Simulation summary

crystal, symmetry, case, functional, remark, result, experimental value
TiAu8, I4/mmm, -, MS-PBEl, doubtful: it includes the strain energy of another functional's geometry, formation energy -0.15 eV/atom, -
Mn3Ga2Al2, -, "(100)-oriented slab, around 8 Å in thickness, indices relative to the ordered structure's axes, outermost Al exchanged for Sn", vdW-DF-cx, -, net magnetic moment 1.13 μB/atom, -
ordered Ba0.8Sr0.2Te, "R-3m, no. 166", "arsenic substitutional on tellurium (As_Te) (site 2 of 3), 1/20 substitution", DFT-r2SCAN, -, net spin moment of the cell 1 μB; largest spin moment on one atom 0.649 μB, -
(100) CuZn2Al surface, "Pmmn, no. 59", 8.6 Å thick film, DFT-r2SCAN, -, surface energy 0.81 J/m2, -
ordered Ba0.5Sr0.5CuO2, "P-1, no. 2", -, DFT-PBEsol, -, volume 15.1 Å³/atom, -
HfNi2ZnAl4, I4/mmm, -, rVV10, -, density of states within about 0.4 eV of the Fermi level 0.380 states/eV per atom, -
B2 PdCu, "Pm-3m, no. 221", "iridium substitutional on copper (Ir_Cu), 1/16 substitution", DFT-r2SCAN, -, density of states within about 0.4 eV of the Fermi level 0.803 states/eV per atom, -
(110) CaInClBr2 surface, "Cmcm, no. 63", 12.2 Å thick film, DFT-HSE06, -, computed band gap 3.78 eV, -
TaNiB, Cmcm, -, DFT-r2SCAN, -, density of states within about 0.2 eV of the Fermi level 0.317 states/eV per atom, -
SrAl12, "C2/m, no. 12", -, DFT-r2SCAN, -, density of states within about 0.4 eV of the Fermi level 0.393 states/eV per atom, -
(101) K2MnCl4Br2 surface, "I4/mmm, no. 139", 5.7 Å thick film, r2SCAN+rVV10, doubtful: it includes the strain energy of another functional's geometry, surface energy 0.15 J/m2, -
Al2BP2As, I-4m2, -, DFT-r2SCAN, -, mean electron effective mass 0.34 m_e, -
MnGaIn, "Amm2, no. 38", -, DFT-r2SCAN, doubtful, bulk modulus 53 GPa, -
HfSn3SSe7, "P3m1, no. 156", "antimony substitutional on selenium (Sb_Se) (site 4 of 7), 1/21 substitution", optB88-vdW, doubtful: it includes the strain energy of another functional's geometry, substitution energy 1.51 eV, -
Pd2PtAu7Ag, "Cm, no. 8", -, DFT-PBEsol, -, volume 16.5 Å³/atom, -
ordered Sr0.5Ca0.5Co2Ga2, "F222, no. 22", -, DFT-r2SCAN, -, lattice constant a 5.579 Å; lattice constant b 10.04 Å; lattice constant c 12.55 Å; density 6.070 g/cm³; mean distance to the nearest neighbour 2.474 Å; mean distance from Ga to its 4 nearest neighbours 2.324 Å, -
TiCo5Al4, "P4/mmm, no. 123", -, DFT-r2SCAN, doubtful, shear modulus (Hill average) 105.9 GPa; Young's modulus (Hill average) 265.0 GPa; elastic constant C11 262.8 GPa; elastic constant C12 119.6 GPa; elastic constant C13 136.3 GPa; elastic constant C33 287.1 GPa, -
β-PbO2, P42/mnm, "(100) surface, 7.5 Å film", N12, -, computed smallest direct gap 0.694 eV, -
PrMnSi, P4/nmm, "(100) surface, 3.9 Å film", DFT-PBEsol, -, surface energy 1.68 J/m2, -
(010) NaMn3O6 surface, "C2/m, no. 12", 4.2 Å thick film, DFT-r2SCAN, -, ionization energy 5.63 eV, -
Ca4Pd2Au, R-3m, -, PET-MAD-S 1.6 (machine-learned potential), -, volume 25.4 Å³/atom, -
ordered Ga0.8Al0.2P0.4Sb0.6, "R3m, no. 160", "zinc substitutional on gallium (Zn_Ga) (site 3 of 4), 1/16 substitution", DFT-r2SCAN, -, lattice constant a 4.138 Å; lattice constant c 51.20 Å; mean distance from the doped site to its 4 nearest neighbours 2.512 Å; change in volume per atom -0.489 %, -
MgPb3S3Se, Cm, "(010) surface, 6.1 Å film", r2SCAN+rVV10, -, surface energy 0.70 J/m2, -
(100) CoNi3Al3 surface, "Imm2, no. 44", 6.6 Å thick film, DFT-PBEsol, -, work function 4.46 eV, -
(110) Au5Cu3 surface, "P4/mmm, no. 123", 8.0 Å thick film, DFT-r2SCAN, doubtful, density of states within about 0.2 eV of the Fermi level 0.318 states/eV per atom, -
(010) SnSi6C surface, "Cm, no. 8", 7.3 Å thick film, DFT-HSE06, doubtful: it includes the strain energy of another functional's geometry, surface energy 1.09 J/m2, -
LiNi2P2, "I4/mmm, no. 139", "magnesium substitutional on lithium (Mg_Li), 1/5 substitution", DFT-r2SCAN, -, density of states within about 0.4 eV of the Fermi level 0.484 states/eV per atom, -
ordered CuGa0.5Al0.5Se2, "I-42m, no. 121", "bromine substitutional on selenium (Br_Se), 1/16 substitution", DFT-r2SCAN, doubtful, computed widest gap near the Fermi level 0.314 eV, "undoped CuGa0.5Al0.5Se2 (alloy): band gap = 2.21 eV (single crystal, 10 K, from A exciton series, wavelength-modulated reflectivity)"
(10-10) IrRhPd surface, "P-3m1, no. 164", 4.7 Å thick film, DFT-HSE06, doubtful: it includes the strain energy of another functional's geometry, surface energy 2.29 J/m2, -
La8RuIrPt2, P2/m, -, DFT-r2SCAN, -, lattice constant a 6.768 Å; lattice constant b 8.649 Å; lattice constant c 6.928 Å, -
BaAl2Sn2, "P4/nmm, no. 129", "neutral barium vacancy defect (Vac_Ba), 30-atom supercell", DFT-HSE06, -, density of states within about 0.4 eV of the Fermi level 0.282 states/eV per atom, -
ordered In0.5Ga0.25Al0.25N, "I-4, no. 82", "cadmium substitutional on indium (Cd_In) (site 1 of 2), x_Cd = 12.5%", DFT-r2SCAN, -, net spin moment of the cell 0.998 μB; largest spin moment on one atom 0.160 μB, -